| formula | case | theory | result |
|---|---|---|---|
| gaseous AsH2(SiH3)⁺ | doublet, cation of: (silyl)arsine | ωB97X-D3(BJ) | center-to-ligand As-H separation 1.495 Å; distance between the arsenic and silicon atoms 2.400 Å; H–As–H angle 106 degrees; H–As–Si angle 118 degrees |
| gaseous AsH(NHMe)2⁺ | doublet, cation of: bis(methylamino)arsine | ωB97X-D3(BJ) | center-to-ligand As-H separation 1.518 Å; min. As-N distance (centre to ligand) 1.775 Å; center-to-ligand d_max(As–N) 1.844 Å; min ∠H-As-N 95 degrees; maximum H–As–N valence angle 105 degrees; N–As–N angle 102 degrees |
| gaseous AsH(tBu)⁻ | singlet, anion of: (tert-butyl)hydridoarsenic | ωB97X-D3(BJ) | center-to-ligand As-H separation 1.539 Å; center-to-ligand As-C separation 2.020 Å; C–As–H angle 94 degrees |
| gaseous AsH2(OEt) | name: ethoxyarsine | ωB97X-D3(BJ) | center-to-ligand As-H separation 1.531 Å; distance between the arsenic and oxygen atoms 1.781 Å; H–As–H angle 91 degrees; H–As–O angle 98 degrees |